Computed values

Crystal & Case & Theory & Remark & Activation barrier (from the molecule's lowest state beside the bond) [eV] \\
\hline
amorphous Si$_{40}$O$_{40}$N$_{18}$C$_{10}$H$_{14}$ cell representing SiOCN with 11 at.% H & reaction Si-N + NH3 → Si-NH2 + H-N of one molecule with one Si-N bond, at the bond with the lowest TS energy found & r2SCAN on r2SCAN+rVV10 geometries & barely checked against measurements; the glass is a bond-switching model; probably about 0.2 eV too low, to judge by coupled cluster on molecules; includes the molecule's move from another atom, where it may react more easily & 0.71 \\